Calculated properties

Compound; Space group; Case; Theory; Elastic strain energy [meV per atom]; Uniaxial normal stress (compression negative) [GPa]
trigonal GaAl2P2As; P3m1; uniaxial strain ε = -1% along [11-20]; rSCAN; 0.912; -1.361
ZnTe; P6422; -2.4% uniaxial strain along [1-100], other dimensions held; r2SCAN; 4.807; -2.405